Simulation summary

At the r2SCAN level, BaSbO₃ [#148] shows a density of 6.68 g/cm³, an energy above competing phases of 69 meV/atom and a cohesive energy of 4.82 eV/atom. At the r²SCAN+rVV10 level, Ti₁₀Ga₃Sb₃ [#189] shows a density of 6.29 g/cm³, an energy above competing phases of 50 meV/atom, a cohesive energy of 4.73 eV/atom and a states at Fermi level of 0.60 per eV per atom. At the r2SCAN level, In₆MoO₁₂ [#148] shows a density of 6.94 g/cm³, an energy above competing phases of 32 meV/atom and a cohesive energy of 4.72 eV/atom. In experiments on Ge3N4 (rhombohedral, R-3), the density is 5.29 g/cm³ (X-ray). At the r2SCAN level, β-Ge3N4 [P63/m] shows a density of 5.24 g/cm³, an energy above competing phases of -129 meV/atom and a cohesive energy of 4.52 eV/atom. According to r²SCAN+rVV10, Ba3MgSn3 [C2/m] has a density of 5.21 g/cm³, an energy above competing phases of 30 meV/atom, a cohesive energy of 3.47 eV/atom and a states at Fermi level of 0.15 per eV per atom. At the r2SCAN level, Hf2GaN [P63/mmc] shows a density of 11.90 g/cm³, a cohesive energy of 6.30 eV/atom and a states at Fermi level of 0.287 per eV per atom. At the r2SCAN level, Co₂TiSi [#225] shows a density of 6.90 g/cm³, an energy above competing phases of -98 meV/atom, a cohesive energy of 5.39 eV/atom and a states at Fermi level of 0.20 per eV per atom. According to r2SCAN, Hf₂NbAl [#63] has a density of 10.26 g/cm³, an energy above competing phases of 25 meV/atom, a cohesive energy of 5.93 eV/atom and a states at Fermi level of 0.67 per eV per atom.